First-principles data

According to r2SCAN+rVV10, Y2Ni3AlGe4 in No. 115 has an atomic volume of 16 Å³ per atom.
According to r2SCAN0, C5FeO5 in No. 15 has a calculated bandgap of 5.8 eV.
At the PET-OMAD-S (machine-learned potential) level, ordered Ge0.875Si0.125 in No. 115 (+2% strain applied along the [100] axis) shows a wavenumber of the lowest-lying optical phonon at the Brillouin zone centre (negative if imaginary) of 68.29 cm^-1.
According to PET-OMAD-S (machine-learned potential), Ti4B3C in No. 221 has a ΔE_f of -0.5 eV atom⁻¹.
At the rev-vdW-DF2 level, RhTeBr in C2/m shows a calculated smallest valence-to-conduction band gap at the same k-point of 0.469 eV.
At the HISS level, HfFe2Al in No. 225 shows a calculated bandgap of 0.0 eV.
According to SevenNet-l3i5 (machine-learned potential), CaVIrGe2 in I-4m2 has a bulk modulus B_0 of 88 GPa.
According to r2SCAN, VTaMoIr in F-43m has a ΔE_f of -0.4 eV atom⁻¹.
At the PBEsol level, Mo3NbAl2N2 in No. 156 shows an atomic volume of 13 Å³ per atom.
According to PBEsol, Cs2BaCd2Se4 in No. 12 has a calculated smallest valence-to-conduction band gap at the same k-point of 1.448 eV.
At the GW (G0W0@r2SCAN) level, C4H16Cl6N2Pt in No. 71 (-1.6% strain applied along the [100] axis) shows a calculated smallest valence-to-conduction band gap at the same k-point of 5.005 eV.
At the r2SCAN level, KTl2TaSe4 in No. 121 (in the unit cell of RbTl2TaSe4) shows a bulk modulus B_0 of 17 GPa.
According to HSE06, Cs2RbCoO6 in Fm-3m has a maximum atom-resolved spin moment of 1.642 μ_B.
According to PBEsol, karrooite (MgTi2O5) has a calculated bandgap of 2.8 eV. Measurements on it find a band gap of 3.6 eV (298 K).
According to PBEsol, InCuFe2Te4 in I-42m has a net magnetic moment μ of 0.0 Bohr magnetons per atom.
According to LDA, TiZnGa in P63/mmc (remark: doubtful: it includes the strain energy of another functional's geometry) has a ΔE_f of -0.4 eV atom⁻¹.